Calculated properties

tetragonal BaMnAsF in P4/nmm | r²SCAN | holes' distance to the next band at their edge: 0.00 eV | electrons' least distance to the next band, among the states near their edge: 0.00 eV | holes' least distance to the next band, among the states near their edge: 0.00 eV